Calculated properties

crystal, symmetry, system, functional, calculated bandgap energy [eV], experiment
thortveitite-type In2Ge2O7, C2/m, -, HSEsol, 3.71, band gap = 4.43 eV
tetragonal Ga2MoO6, "P42/mnm, no. 136", -, DFT-HSE06, 1.96, -
cubic Cs4S4Se, "P-43m, no. 215", +1.5% (111) biaxial strain, AM05, 1.49, -
rhombohedral Pb5SiSn2, "R3m, no. 160", -, SCAN, 0.00, -
trigonal La2LuO6Y, "P3m1, no. 156", -0.5% axial strain in the [0001] direction, AM05, 3.99, -
orthorhombic CoNiPtSi6, "Imm2, no. 44", -, MS2, 0.00, -
monoclinic ordered Ge1.5Si1.5N4, "Cc, no. 9", "(100) in-plane biaxial strain of -1.5%, no out-of-plane cell relaxation", HSE06@PBE, 5.17, -
hexagonal CaLiP, "P-62m, no. 189", +2% (0001) biaxial strain, DFT (LDA), 1.25, -